Simulation summary

[DFT (PBE)] intermetallic PdPtCd4Zn2 (space group No. 25), superlattice with a 1 + 1 repeat: mean Pd–neighbor distance (12 nearest neighbors) = 2.918 Å
[DFT (PBE)] intermetallic AgPd (space group No. 47), superlattice with a 3 + 3 repeat: mean Pd–neighbor distance (12 nearest neighbors) = 2.836 Å